Calculations on the gas-phase reaction SnCl3(OSiMe3) → SnCl3 + OSiMe3 with a collision-limit estimate on CCSD(T)//PBE0-D3(BJ) (remark: not checked against measurements) yield an upper-bound log10 k(p→∞) at 200 °C, with k in s⁻¹ of -23.8, an upper-bound log10 k(p→∞) at 300 °C, with k in s⁻¹ of -16.2 and an upper-bound log10 k(p→∞) at 400 °C, with k in s⁻¹ of -10.9.

Calculations on CH₂COH/Ni(111) with rev-vdW-DF2 yield a net atoms-in-molecules (AIM) charge of the adsorbate of -0.29 e, an adsorbate-induced work function change, one adsorbate per 0.85 nm² of -0.36 eV and a highest harmonic vibrational frequency of the adsorbate of 3448 cm-1.

Calculations on a Ge atom (in GeH; bonded to H, and to 3 Co of the surface) of reacted GeH4 (split into GeH (on Co) and 3 × H (on Co)) on pristine Co(0001) (coverage 1.19 per nm²) with r2SCAN+rVV10 (remark: other products may be lower) yield a Ge–H bond length of 1.53 Å, a minimum Ge–Co bond distance to the substrate of 2.28 Å, a largest Ge(adsorbate)–Co(surface) bond distance of 2.30 Å and a height above the topmost non-hydrogen atom of the adsorbate-free surface of 1.9 Å.

With LC-ωPBE-D3(BJ)/SMD//B3LYP-D4 with no outer waters and a literature proton hydration energy, we obtain for the loss of H⁺ from [Fe(C₄H₅O₆)(H₂O)₄]²⁺ to form [Fe(C₄H₄O₆)(H₂O)₄]⁺ in aqueous solution (ligand, in any protonation state: L-tartrate) (remark: the same calculation in ωB97M-V/SMD missed its lab check; the method's mean absolute error on like measurements is 4.1 log units) a pK_a at 25 °C of -4.9.